Simulation summary

When the reaction Ni(PF3)4(g) + Si2Cl6(g) + 3 H2(g) → NiSi2(s) + 4 PF3(g) + 6 HCl(g) is calculated with RPBE//rev-vdW-DF2 (remark: this method missed its lab check, putting depositions too far uphill), the reaction energy from total electronic energies is 4.51 eV, the reaction free energy at 200 °C with each gas at 1 bar is 0.54 eV, the reaction free energy at 300 °C with each gas at 1 bar is -0.22 eV and the reaction free energy at 400 °C with each gas at 1 bar is -0.97 eV.
When a substitutional cobalt impurity at the silicon site in zincblende SiGe (ordered alloy, total magnetic moment 2 μB for q = -1 and 3 μB for q = -2) is calculated with DD-r2SCAN (remark: such values missed their lab check), the lattice relaxation energy in charge state -1, starting from the relaxed structure of charge state -2 is 0.08 eV, the Huang–Rhys factor S for relaxation in charge state -1 from the geometry of charge state -2 is 5.6, the effective vibrational energy ħΩ of the charge -1 state along the -1/-2 configuration coordinate is 14 meV, the lattice relaxation energy in charge state -2, starting from the relaxed structure of charge state -1 is 0.09 eV, the Huang–Rhys factor S for relaxation in charge state -2 from the geometry of charge state -1 is 6.1 and the effective vibrational energy ħΩ of the charge -2 state along the -1/-2 configuration coordinate is 14 meV.
We ran B2GP-PLYP-D3(BJ)//ωB97X-D3(BJ) on dissociative electron attachment to gas-phase MoO2(OH) yielding O⁻ and MoO(OH) (remark: not checked against measurements) and found that its thermodynamic energy threshold E_thr at 0 K is 5.14 eV.
We ran r2SCAN-D4//ωB97X-D3(BJ) on the gas-phase dissociation BMeI2 → BMeI + I (remark: not checked against measurements) and found that its bond dissociation energy (BDE) at 0 K is 3.38 eV.
We ran ωB97M-V//r2SCAN+rVV10 on SiH4 adsorbed at the bare (110) facet of In0.5Ga0.5As (coverage 0.69 × 10¹⁴ cm⁻², molecular state) (remark: the same calculation in r2SCAN+rVV10 missed its lab check; the alloy is an ordered stand-in) and found that its energy of adsorption, negative when adsorption is favorable is -0.40 eV.
When the reaction Ru(acac)3* → Ru(acac)2* + acac* on Al-terminated RuAl(100) (acac: acetylacetonate) is calculated with harmonic transition-state theory on r2SCAN+rVV10//rev-vdW-DF2 (remark: the same calculation in rev-vdW-DF2 missed its lab check on barriers; the path may rise further; only an estimate, as no saddle converged), the log10(k1/s⁻¹), forward step, T = 200 °C is 8.4, the log10(k1/s⁻¹), forward step, T = 300 °C is 9.3, the log10(k1/s⁻¹), forward step, T = 400 °C is 9.9, the log10 of the reverse reaction rate per site in s⁻¹ at unit coverages and 300 °C is -26.0 and the base-10 logarithm of the reactive sticking coefficient at 300 °C is 0.0.
When thermal atomic layer deposition of IrSi on the silicon-terminated (011) surface of IrSi (lattice parameters b < a < c) from Ir(Me-amd)(CO)2 followed by SiH2I2 (doses: 10 Pa for 2 s then 100 Pa for 10 s, with 5 s purges, Me-amd: N,N'-dimethylacetamidinate) is calculated with a mean-field microkinetic model on rev-vdW-DF2 (worse than guessing on published processes) (remark: this model missed its lab check; growth from the precursor alone may be false; the precursor already loosens a ligand as it lands; the model has no sink for the precursor's carbon, so any that stays limits growth; some by-products' volatility is assumed; no growth of IrSi, with solid Si3N4 favoured; that may be false, as this functional puts deposition too far uphill), the net Ir deposition per ALD cycle at 100 °C is 0.00 atoms/nm² and the net Si deposition per ALD cycle at 100 °C is 0.00 atoms/nm².
When an O atom (bonded to 1 In and 2 Ga; 4.00 Å from the defect) at an O vacancy (charge 0; the missing O was bonded to 1 In, 1 Ga and 2 Zn; nearest metals Ga at 1.7 Å, In at 1.8 Å, Zn at 2.5 Å, Zn at 2.6 Å and Ga at 3.4 Å) in amorphous InGaZnO4 cooled from the melt at 270 K/ps is calculated with HSE06 on r2SCAN geometries (remark: such values missed their lab check; a learned potential made the glass), the C_Q (e²qQ/h) of ¹⁷O is 5.48 MHz.
We ran HSE06 on r2SCAN geometries on an O atom (bonded to 1 Ga and 3 Zn; 3.85 Å from the defect) at interstitial H (charge -1; as H on metal; nearest metals Zn at 1.6 Å, Zn at 1.7 Å, Ga at 2.3 Å, Zn at 2.8 Å and In at 3.1 Å) in a-In–Ga–Zn–O with cation ratio In:Ga:Zn = 1:3:6 (remark: such values missed their lab check; a learned potential made the glass; usually not the lowest form at this charge) and found that its C_Q (e²qQ/h) of ¹⁷O is 2.81 MHz.
We ran DD-PBE0 on HSE06 geometries on a substitutional gallium impurity at the hafnium site in HZO (Pc) (polar orthorhombic phase, Hf and Zr in alternate (001) planes, charge -2, spin 1/2, about C1 symmetry, nucleus: O with 2 Zr at 2.06 to 2.16 Å and 1 Hf at 2.09 Å, 2.67 Å from the atom with the most spin) (remark: this charge is never the stable one) and found that its isotropic hyperfine parameter a for ¹⁷O is -35.2 MHz, its ¹⁷O dipolar hyperfine coupling T (A∥ = a_iso + 2T) is -3.51 MHz and its atomic spin population (Voronoi partitioning) is 0.044 electrons.
When one added water molecule (whole or as two hydroxyls) in amorphous In-Ga-Zn oxide (In:Ga:Zn = 1:1:4) is calculated with DD-PBE0 (remark: a learned potential made the glass; not checked against measurements, and a related check on crystals missed), the standard deviation over sites beside voids of the energy as two hydroxyls less that as the whole molecule is 0.63 eV.
We ran scalar-relativistic r2SCAN on an isolated pair of neutral Be and Y atoms (lowest electronic state found, head-on collision, by centre-of-mass energy) (remark: not checked against measurements) and found that its r_min(E = 1000 eV) is 0.3469 Å and its r_min(E = 3000 eV) is 0.2035 Å.